Calculated properties

Calculations on V_O + H near the interface of a-Al2O3 on a-In3GaZn2O8 (within non-crystalline In3GaZn2O8, 6.7 Å from interface no. 2) with HISS (remark: one site in one model; the defect moves or rebonds away from this site; a lower structure may be missing; the passivant doesn't stay bonded at the defect; includes a wider rearrangement of the stack; not checked against measurements) yield an energy released on binding a free H atom, with the Fermi level at the valence-band maximum of amorphous In3GaZn2O8 of 5.55 eV, a binding energy with respect to atomic H (positive = exothermic binding) at EF = EV + Eg/2 of amorphous In3GaZn2O8 of 3.96 eV and a binding energy of H relative to a free H atom (positive if bound), Fermi level at the CBM of amorphous In3GaZn2O8 of 2.36 eV.

With HSE06, we obtain for W_In + H near the a-Al2O3/bixbyite-In2O3(001) interface (6.6 Å inside the bixbyite In2O3 layer, measured from interface 1) (remark: one site in one model; the passivant doesn't stay bonded at the defect; an unsure charge correction; not checked against measurements) a binding energy relative to an isolated H atom (positive when bound) with the Fermi level at the valence band maximum of bixbyite In2O3 of 4.78 eV and a binding energy with respect to free atomic hydrogen for a mid-gap Fermi level in bixbyite-type In2O3 (positive means favourable) of 3.48 eV.

Calculations on an N dangling bond (backed by two Si) with added H near the interface of Si2N2O on Si(001) (4.7 Å into the amorphous Si2N2O from interface 2) with HISS (remark: one site in one model; a lower structure may be missing; not checked against measurements) yield a binding energy of H relative to a free H atom (positive if bound), charge state 0 before and after binding of 5.19 eV, a binding energy relative to an isolated H atom with the Fermi level at the Si valence band maximum (positive = bound) of 5.11 eV, a binding energy relative to an isolated H atom with the Fermi level at Si midgap (positive = bound) of 4.41 eV and a binding energy relative to an isolated H atom with the Fermi level at the Si conduction band minimum (positive = bound) of 3.70 eV.

Calculations on a Ga vacancy with added H near the interface of amorphous HfO2 on amorphous InGa3Zn2O8 (3.0 Å into the amorphous InGa3Zn2O8 from interface 1) with HSE06 (remark: one site in one model; includes a wider rearrangement of the stack; not checked against measurements) yield a binding energy of H relative to a free H atom (positive if bound), charge state 0 before and after binding of 3.70 eV, a binding energy of H relative to a free H atom (positive if bound), charge state -1 before and after binding of 3.52 eV and a binding energy of H relative to a free H atom (positive if bound), Fermi level at the CBM of amorphous InGa3Zn2O8 of 3.63 eV.

Calculations on near-interface Ge_In plus H in an a-HfO2/a-In2O3 stack (within non-crystalline In2O3, 3.1 Å from interface no. 1) with r²SCAN (remark: one site in one model; includes a wider rearrangement of the stack; not checked against measurements) yield an energy released on binding a free H atom, with the Fermi level at the valence-band maximum of amorphous In2O3 of 4.80 eV, a binding energy with respect to atomic H (positive = exothermic binding) at EF = EV + Eg/2 of amorphous In2O3 of 4.24 eV and a binding energy of H relative to a free H atom (positive if bound), Fermi level at the CBM of amorphous In2O3 of 3.79 eV.

With r²SCAN, we obtain for V_O + H near the interface of a-HfO2 on a-InGaZn4O7 (within non-crystalline InGaZn4O7, 6.7 Å from interface no. 1) (remark: one site in one model; a lower structure may be missing; the passivant doesn't stay bonded at the defect; includes a wider rearrangement of the stack; its depth differs with its charge; not checked against measurements) an energy released on binding a free H atom, with the Fermi level at the valence-band maximum of amorphous InGaZn4O7 of 4.16 eV, a binding energy with respect to atomic H (positive = exothermic binding) at EF = EV + Eg/2 of amorphous InGaZn4O7 of 3.50 eV and a binding energy of H relative to a free H atom (positive if bound), Fermi level at the CBM of amorphous InGaZn4O7 of 2.84 eV.

With HISS, we obtain for near-interface Ti_In plus H in an a-HfO2/a-In3GaZn2O8 stack (within non-crystalline In3GaZn2O8, 3.1 Å from interface no. 1) (remark: one site in one model; not checked against measurements) an energy released on binding a free H atom, with the Fermi level at the valence-band maximum of amorphous In3GaZn2O8 of 5.39 eV, a binding energy with respect to atomic H (positive = exothermic binding) at EF = EV + Eg/2 of amorphous In3GaZn2O8 of 3.79 eV and a binding energy of H relative to a free H atom (positive if bound), Fermi level at the CBM of amorphous In3GaZn2O8 of 2.20 eV.

Calculations on a Si dangling bond (backed by three Si) with added H near the interface of HfO2/SiO2 on Si(001) (model 2) (0.8 Å into the Si from interface 1, the upper (001) face of Si against SiO2) with HISS (remark: one site in one model; a lower structure may be missing; the same calculation in HSE06 missed its lab check) yield a binding energy of H relative to a free H atom (positive if bound), charge state 0 before and after binding of 3.51 eV, a binding energy relative to an isolated H atom with the Fermi level at the Si valence band maximum (positive = bound) of 3.36 eV, a binding energy relative to an isolated H atom with the Fermi level at Si midgap (positive = bound) of 3.51 eV and a binding energy relative to an isolated H atom with the Fermi level at the Si conduction band minimum (positive = bound) of 3.26 eV.

With HISS, we obtain for C on Si's site with added H near the interface of SiO2 on the polar faces of 4H-SiC (0.8 Å into the 4H-SiC from interface 1, the Si face, (0001), of 4H-SiC against SiO2) (remark: one site in one model; not checked against measurements) a binding energy of H relative to a free H atom (positive if bound), charge state -1 before and after binding of 3.86 eV and an energy released on binding a free H atom with the Fermi level at the bottom of the 4H-SiC conduction band of 3.67 eV.

With r²SCAN, we obtain for model 2 of the a-SiO2/a-InGaZnO4 interface with a nearby O vacancy and added H (within non-crystalline InGaZnO4, 6.6 Å from interface no. 1) (remark: one site in one model; a nearby site is lower; a lower state of another sort isn't counted; a lower structure may be missing; the passivant doesn't stay bonded at the defect; includes a wider rearrangement of the stack; its depth differs with its charge; not checked against measurements) an energy released on binding a free H atom, with the Fermi level at the valence-band maximum of amorphous InGaZnO4 of 6.10 eV and a binding energy with respect to atomic H (positive = exothermic binding) at EF = EV + Eg/2 of amorphous InGaZnO4 of 5.34 eV.

With HISS, we obtain for a Si dangling bond (Si_3≡Si•) with added H near the SiO2/Si(001) interface (z = 0.8 Å into Si, with z = 0 at interface 2) (remark: one site in one model; a lower structure may be missing; the same calculation in HSE06 missed its lab check) a binding energy of H relative to a free H atom (positive if bound), charge state 0 before and after binding of 3.48 eV, a binding energy relative to an isolated H atom with the Fermi level at the Si valence band maximum (positive = bound) of 3.48 eV, a binding energy relative to an isolated H atom with the Fermi level at Si midgap (positive = bound) of 3.48 eV and a binding energy relative to an isolated H atom with the Fermi level at the Si conduction band minimum (positive = bound) of 3.22 eV.

Calculations on an N vacancy with added H near the interface of pseudomorphic Al0.25Ga0.75N on GaN(0001) (1.6 Å into the GaN from interface 1, the Ga face, (0001), of GaN against Al0.25Ga0.75N) with r²SCAN (remark: one site in one model; not checked against measurements) yield a binding energy of H relative to a free H atom (positive if bound), charge state 0 before and after binding of 2.31 eV and a H removal energy referenced to the free atom at EF = Ev + Eg of GaN (positive if bound) of 2.26 eV.

With HISS, we obtain for an N dangling bond (backed by two Ga and one Al) with added H near the interface of SiO2 on the polar faces of Al0.25Ga0.75N (distance from interface 2 1.1 Å, within Al0.25Ga0.75N, (000-1) N-face in contact with SiO2) (remark: one site in one model; a lower structure may be missing; not checked against measurements) a binding energy of H relative to a free H atom (positive if bound), charge state 0 before and after binding of 4.99 eV, an energy gain upon attaching an isolated hydrogen atom with the electron chemical potential at the VBM of Al0.25Ga0.75N of 4.99 eV, a hydrogen binding energy referenced to the isolated atom (Fermi energy at the center of the Al0.25Ga0.75N bandgap, positive if favorable) of 4.90 eV and a H removal energy referenced to the free atom at EF = Ev + Eg of Al0.25Ga0.75N (positive if bound) of 2.60 eV.

Calculations on a Si dangling bond (backed by three N) with added H near the interface of SiO2 on Si3N4 (model 2) (2.4 Å into the amorphous Si3N4 from interface 2) with HSE06 (remark: one site in one model; a lower structure may be missing; not checked against measurements) yield a binding energy of H relative to a free H atom (positive if bound), charge state 0 before and after binding of 4.07 eV, an energy released on binding a free H atom, with the Fermi level at the valence-band maximum of amorphous Si3N4 of 2.96 eV, a binding energy with respect to atomic H (positive = exothermic binding) at EF = EV + Eg/2 of amorphous Si3N4 of 4.07 eV and a binding energy of H relative to a free H atom (positive if bound), Fermi level at the CBM of amorphous Si3N4 of 2.18 eV.

With HSE06, we obtain for near-interface Si_Ga plus H in an a-Al2O3/a-InGaZnO4 stack (within non-crystalline InGaZnO4, 2.1 Å from interface no. 1) (remark: one site in one model; not checked against measurements) an energy released on binding a free H atom, with the Fermi level at the valence-band maximum of amorphous InGaZnO4 of 6.03 eV, a binding energy with respect to atomic H (positive = exothermic binding) at EF = EV + Eg/2 of amorphous InGaZnO4 of 4.72 eV and a binding energy of H relative to a free H atom (positive if bound), Fermi level at the CBM of amorphous InGaZnO4 of 3.41 eV.

Calculations on a Si vacancy with added H near the interface of HfO2/SiO2 on Si0.75Ge0.25(001) strained to Si (d = 3.1 Å into Si0.75Ge0.25, measured from interface 1 (SiO2 on the upper (001) face of Si0.75Ge0.25)) with HISS (remark: one site in one model; the defect moves or rebonds away from this site; an unsure charge correction; not checked against measurements) yield a binding energy of H relative to a free H atom (positive if bound), charge state -4 before and after binding of 2.62 eV, an energy gain upon attaching an isolated hydrogen atom with the electron chemical potential at the VBM of Si0.75Ge0.25 of 2.65 eV, a hydrogen binding energy referenced to the isolated atom (Fermi energy at the center of the Si0.75Ge0.25 bandgap, positive if favorable) of 2.62 eV and a H removal energy referenced to the free atom at EF = Ev + Eg of Si0.75Ge0.25 (positive if bound) of 2.62 eV.

Calculations on an O vacancy with added H near the interface of amorphous Al2O3 on amorphous InGaZn4O7 (0.7 Å into the amorphous Al2O3 from interface 1) with r²SCAN (remark: one site in one model; includes a wider rearrangement of the stack; a lower structure may be missing; the passivant doesn't stay bonded at the defect; its depth differs with its charge; not checked against measurements) yield a binding energy of H relative to a free H atom (positive if bound), charge state +2 before and after binding of 0.93 eV, an energy released on binding a free H atom, with the Fermi level at the valence-band maximum of amorphous InGaZn4O7 of 4.68 eV, a binding energy with respect to atomic H (positive = exothermic binding) at EF = EV + Eg/2 of amorphous InGaZn4O7 of 4.02 eV and a binding energy of H relative to a free H atom (positive if bound), Fermi level at the CBM of amorphous InGaZn4O7 of 3.36 eV.

With HISS, we obtain for a Ga vacancy with added H near the interface of amorphous Al2O3 on amorphous InGa3Zn2O8 (2.2 Å into the amorphous InGa3Zn2O8 from interface 1) (remark: one site in one model; includes a wider rearrangement of the stack; not checked against measurements) a binding energy of H relative to a free H atom (positive if bound), charge state +1 before and after binding of 4.99 eV, a binding energy of H relative to a free H atom (positive if bound), charge state 0 before and after binding of 4.58 eV and a binding energy with respect to atomic H (positive = exothermic binding) at EF = EV + Eg/2 of amorphous InGa3Zn2O8 of 4.63 eV.

With r2SCAN+rVV10, we obtain for a near-interfacial O-DB (backed by 2 Hf, H added) in the amorphous HfO2/1L-WSe2 stack (within non-crystalline HfO2, 1.2 Å from interface no. 2) (remark: one site in one model; a lower structure may be missing; not checked against measurements) a binding energy (positive if bound) relative to a free H atom (Fermi level at the VBM of monolayer WSe2) of 4.25 eV, a binding energy (positive if bound) relative to a free H atom (Fermi level at mid-gap of monolayer WSe2) of 3.54 eV and a binding energy (positive if bound) relative to a free H atom (Fermi level at the CBM of monolayer WSe2) of 2.84 eV.

With HISS, we obtain for an As dangling bond (backed by one As, one Ga and one In) with added H near the interface of Al2O3 on As-terminated In0.5Ga0.5As(001) (0.9 Å below the upper Al2O3/As-terminated In0.5Ga0.5As(001) interface (interface 1), in the In0.5Ga0.5As) (remark: one site in one model; the carrier is trapped on other atoms nearby; a lower structure may be missing; not checked against measurements) a binding energy of H relative to a free H atom (positive if bound), charge state 0 before and after binding of 2.92 eV and an energy gain upon attaching an isolated hydrogen atom with the electron chemical potential at the VBM of In0.5Ga0.5As of 2.92 eV.

With HSE06, we obtain for an N dangling bond (backed by three Ga) with added H near the interface of SiO2 on GaN(1-100) (1.0 Å into the GaN from interface 1) (remark: one site in one model; a lower structure may be missing; not checked against measurements) a binding energy of H relative to a free H atom (positive if bound), charge state 0 before and after binding of 4.98 eV, an energy gain upon attaching an isolated hydrogen atom with the electron chemical potential at the VBM of GaN of 4.98 eV, a hydrogen binding energy referenced to the isolated atom (Fermi energy at the center of the GaN bandgap, positive if favorable) of 4.79 eV and a H removal energy referenced to the free atom at EF = Ev + Eg of GaN (positive if bound) of 3.18 eV.

Calculations on a Ge dangling bond (backed by three Ge) with added H near the interface of nitrided GeO2 on Ge(001) (z = 0.9 Å into Ge, with z = 0 at interface 1) with r²SCAN (remark: one site in one model; a lower structure may be missing; not checked against measurements) yield a binding energy of H relative to a free H atom (positive if bound), charge state 0 before and after binding of 3.04 eV, a binding energy relative to an isolated H atom with the Fermi level at the Ge valence band maximum (positive = bound) of 2.86 eV, a binding energy relative to an isolated H atom with the Fermi level at Ge midgap (positive = bound) of 2.73 eV and a binding energy relative to an isolated H atom with the Fermi level at the Ge conduction band minimum (positive = bound) of 2.60 eV.

With r²SCAN, we obtain for an N dangling bond (back-bonded to two Si atoms) with added H near the Si3N4/Si(001) interface (within non-crystalline Si3N4, 4.1 Å from interface no. 2) (remark: one site in one model; a lower structure may be missing; not checked against measurements) a binding energy relative to an isolated H atom with the Fermi level at the Si valence band maximum (positive = bound) of 3.99 eV, a binding energy relative to an isolated H atom with the Fermi level at Si midgap (positive = bound) of 3.61 eV and a binding energy relative to an isolated H atom with the Fermi level at the Si conduction band minimum (positive = bound) of 3.23 eV.

Calculations on an As dangling bond (backed by two Ga) with added H near the interface of Al2O3 on As-terminated GaAs(001) (0.7 Å below the upper Al2O3/As-terminated GaAs(001) interface (interface 1), in the GaAs) with r²SCAN (remark: one site in one model; a lower structure may be missing; not checked against measurements) yield a binding energy of H relative to a free H atom (positive if bound), charge state 0 before and after binding of 2.88 eV, an energy gain upon attaching an isolated hydrogen atom with the electron chemical potential at the VBM of GaAs of 2.14 eV, a hydrogen binding energy referenced to the isolated atom (Fermi energy at the center of the GaAs bandgap, positive if favorable) of 2.57 eV and a H removal energy referenced to the free atom at EF = Ev + Eg of GaAs (positive if bound) of 2.48 eV.